DFT results

- GeSiC(11-20) slab (space group P3m1, No. 156), film thickness 4.9 Å: PBEsol surface energy 1.31 J/m2